We ran DFT (r2SCAN) on a neutral Y antisite on the Sn site (Y_Sn) in YAl4Sn (space group F-43m) (48-atom cell) and found that its N(E) within ~0.4 eV of EF is 0.519 states/eV per atom. We ran rVV10 on a Pb dopant on an Al site (Pb_Al) in TiNb2Ru4Al (space group R-3m) (1 in 4) and found that its N(E) within ~0.4 eV of EF is 0.739 states/eV per atom. When a Pt dopant on a Pd site (Pt_Pd) in B20 PdAl (1 in 16) is calculated with DFT (PBEsol), the N(E) within ~0.4 eV of EF is 0.270 states/eV per atom. We ran HSEsol on a neutral vacancy on the Ti sublattice (V_Ti) (7-fold site) in Ti4CuSi4 (space group C2/m) (27-atom cell) and found that its N(E) within ~0.4 eV of EF is 0.385 states/eV per atom. We ran hybrid DFT (HSE06) on MoIr3 (space group P63/mmc) and found that its N(E) within ~0.4 eV of EF is 0.484 states/eV per atom. We ran DFT (PBEsol) on a Sn dopant on a Mg site (Sn_Mg) in MgRuIrGe (space group F-43m) (1 in 8) and found that its N(E) within ~0.4 eV of EF is 0.315 states/eV per atom. When La2Pt4Al3Sn (space group P-4m2) is calculated with DFT (r2SCAN), the N(E) within ~0.4 eV of EF is 0.533 states/eV per atom. When a neutral B interstitial in Y6PdIn2 (space group P-62m) (27-atom cell) is calculated with DFT (PBEsol), the N(E) within ~0.4 eV of EF is 1.187 states/eV per atom. When a B dopant on an Al site (B_Al) in Zr5AlSn3 (space group P6_3/mcm) (1 in 4) is calculated with DFT (PBEsol), the N(E) within ~0.4 eV of EF is 0.652 states/eV per atom. We ran GFN1-xTB (tight binding) on a Te dopant on a Se site (Te_Se) (next to 1 Ti and 2 W) in W2TiMoSe8 (space group Pmm2) (1 in 16) (remark: doubtful: the cell isn't fully relaxed) and found that its N(E) within ~0.4 eV of EF is 0.451 states/eV per atom. When LaY2Ga6 (space group P-31m) is calculated with DFT (PBEsol), the N(E) within ~0.4 eV of EF is 0.479 states/eV per atom. We ran DFT (r2SCAN) on a Mn dopant on a Fe site (Mn_Fe) (site 4 of 4) in NbMo3Fe8 (space group P3m1) (1 in 24) (remark: doubtful) and found that its N(E) within ~0.4 eV of EF is 0.833 states/eV per atom, its near-EF spin polarization is -2.28 %, its total magnetization of the cell is 56.7 μB and its maximum local spin moment is 3.033 μB.